With RPBE-D3//r²SCAN+rVV10, we obtain for pyridine adsorbed on amorphous SiO2 with 4.1 F per nm² (undissociated, 0.69 molecules/nm²) (remark: not checked against measurements; one small patch, and a learned potential made the glass; the surface is metastable, as it has a lower form) an adsorption energy, defined as E(adsorbate/surface) − E(surface) − E(free adsorbate) of -0.50 eV. With r²SCAN+rVV10, we obtain for hydroxylated α-Al₂O₃(0001) (15.3 bridging OH per nm²) with adsorbed GeBr₄ (undissociated, 0.73 molecules/nm²) (remark: not checked against measurements) an adsorption energy, defined as E(adsorbate/surface) − E(surface) − E(free adsorbate) of -0.54 eV. With r²SCAN+rVV10, we obtain for Br₂ on Si(111) whose top Si atoms each carry one H (undissociated, 0.87 molecules/nm²) (remark: not checked against measurements; at best metastable, as a reacted form is lower in r2SCAN+rVV10) an adsorption energy, defined as E(adsorbate/surface) − E(surface) − E(free adsorbate) of -0.32 eV. Calculations on NH₃ adsorbate on a bare m-HfO₂(001) slab (undissociated, 0.95 molecules/nm²) with ωB97M-V//r²SCAN+rVV10 (remark: the surface is metastable, as it has a lower form) yield an adsorption energy, defined as E(adsorbate/surface) − E(surface) − E(free adsorbate) of -1.63 eV. Calculations on trifluoroacetylacetone (enol) adsorbed on hydroxylated anatase TiO2(001), with 4.7 terminal OH per nm² (undissociated, 0.78 molecules/nm²) with RPBE-D3//r²SCAN+rVV10 (remark: not checked against measurements; the real surface's reconstruction is left out) yield an adsorption energy, defined as E(adsorbate/surface) − E(surface) − E(free adsorbate) of -0.61 eV. Calculations on SiH3(NiPr2) adsorbed on Mo(110), with half a layer of O in threefold hollows (2×1) (coverage 0.89 per nm², intact) with r²SCAN+rVV10 (remark: not checked against measurements; at best metastable, as a reacted form is lower in r2SCAN+rVV10) yield an adsorption energy, defined as E(adsorbate/surface) − E(surface) − E(free adsorbate) of -1.16 eV.